{"formula": "Ba3Bi2ZnO9", "sg": "P-3m1", "xc": "DFT (r2SCAN)", "remark": "has imaginary modes", "softest phonon mode frequency (negative if unstable) [cm^-1]": -79}
{"formula": "FeMoO7Sr3", "sg": "I4mm, tetragonal", "xc": "r2SCAN+U", "remark": "has imaginary modes", "softest phonon mode frequency (negative if unstable) [cm^-1]": -52, "highest lattice vibrational frequency [cm^-1]": 863, "highest Γ-point LO phonon wavenumber [cm^-1]": 809}